With r2SCAN meta-GGA, we obtain for a (001)-oriented surface of wolframite InTaO4 (O termination above O and InTa) a γ_surf of 1.55 J/m². With r²SCAN+rVV10, we obtain for a (110)-oriented surface of Ga2SnTe (I-42d) (Ga2SnTe termination above Ga2SnTe) a γ_surf of 0.61 J/m². Calculations on a (110)-oriented surface of CdGeP2 chalcopyrite (P termination above CdGe) with r2SCAN meta-GGA yield a γ_surf of 0.72 J/m². Calculations on a (111)-oriented surface of L21 Ni2FeGa (a half-occupied layer of Ga termination above Ni) with r2SCAN meta-GGA yield a γ_surf of 2.03 J/m².